HSE06-D3(BJ) on r2SCAN+rVV10 geometries predicts that a bilayer of H-MoSeTe (Se-Mo-Te from the bottom) midway between AbA BcB and AbA CaC stacking (sites lettered from the bottom, anions in capitals) (remark: not checked against measurements; sensitive to the layer spacing, which this method didn't relax) has an energy relative to AbA BcB stacking of 42.05 meV per unit cell.